DFT results

[r²SCAN+rVV10] BiSc3Te2 (Immm): Bi–Sc nearest-neighbor distance = 2.95 Å, Sc–Te nearest-neighbor distance = 2.95 Å
[r²SCAN+rVV10] Mo2WTe4Se2 (P3m1): principal component of the electric field gradient at the tungsten site = -16.4 ×10²¹ V/m², quadrupole asymmetry parameter for tungsten = 0.00
[r²SCAN+rVV10] C3H14FGe2InN2O7 (P-1): average Bader volume of N = 13.4 Å^3, average Bader volume of H = 4.2 Å^3, average Bader volume of In = 11.9 Å^3, average Bader volume of Ge = 8.0 Å^3, average Bader volume of C = 8.0 Å^3, average Bader volume of O = 17.2 Å^3
[DFT-r2SCAN] Hf2ZrZn6 (P6/mmm): average Bader charge of Hf = 1.37 e, average Bader charge of Zr = 1.36 e, average Bader charge of Zn = -0.68 e
[DFT-r2SCAN] ordered Ba0.5Sr0.5CuGe (P-3m1): DOS(EF) = 0.83 per eV per atom
[DFT-HSE06] barium copper iridium oxide (BaCuIrO5) (P-1): magnitude of the largest Ir magnetic moment within atomic spheres = 1.10 Bohr magnetons, magnitude of the largest Cu magnetic moment within atomic spheres = 0.64 Bohr magnetons, magnitude of the largest O magnetic moment within atomic spheres = 0.22 Bohr magnetons
[DFT-r2SCAN] vanadium ruthenium silicide (V2RuSi) (Ama2): interband contribution to ε2 at 3 eV = 24, interband contribution to ε2 at 5 eV = 10
[DFT-r2SCAN] brookite (titania): average Bader charge of Ti = 2.37 e, average Bader charge of O = -1.18 e
[DFT-r2SCAN] ordered Sc3SbTe0.5Se1.5 (C2/m): Te 5s PDOS per atom integrated over occupied states = 1.7, band center ε_5s − EF of occupied Te states = -12.63 eV, Te 5p PDOS per atom integrated over occupied states = 4.7, band center ε_5p − EF of occupied Te states = -4.19 eV, Se 4p PDOS per atom integrated over occupied states = 4.7, band center ε_4p − EF of occupied Se states = -5.23 eV
[DFT-r2SCAN] La2In2Ga intermetallic (C2/m): unscreened Drude plasma frequency ħω_p = 2.10 eV, smallest principal Drude plasma energy ħω_p = 1.86 eV, energy of the lowest-lying plasmon = 12.02 eV, absorptance averaged over the solar spectrum in the opaque limit = 48 %, visible light transmittance of a 10 nm film = 26 %, bandwidth of hyperbolic dispersion = 0.00 eV
[DFT-r2SCAN] La9In2Al intermetallic (P4/mmm): DOS(EF) = 1.30 per eV per atom
[DFT-r2SCAN] NbRhIrCu intermetallic (F-43m): CIELAB lightness = 79, CIELAB a* = 2, CIELAB b* = -6, chroma C* = 6
[DFT-r2SCAN] YSc2Rh (Pnma): slope of ln(magnetic moment) vs. ln(volume) = 0.65, hydrostatic bulk modulus = 69.5 GPa
[r²SCAN+rVV10] C27H18Br2 (C2): B/G = 2.58, longitudinal wave speed cL = 3.05 km/s, vt = 1.54 km/s, average sound velocity = 1.73 km/s, θD = 229 K, κL,min = 0.68 W/m·K
[r²SCAN+rVV10] rhodium zirconium telluride (RhZr2Te4) (C2/m): interband contribution to ε2 at 3 eV = 10, interband contribution to ε2 at 5 eV = 7.9
[r²SCAN+rVV10] Tc2O3Br4 (C2/m): average Bader volume of Tc = 11.4 Å^3, average Bader volume of O = 13.3 Å^3, average Bader volume of Br = 33.9 Å^3